Calculated properties

Mn5Co6Si (Immm), (001) surface, 5.9 Å film / DFT-PBEsol / computed energy band gap: 0.00 eV
Ca1 Hf1 N2 (11-20) (R-3m, #166), 11.4 Å slab / DFT-r2SCAN / computed energy band gap: 1.00 eV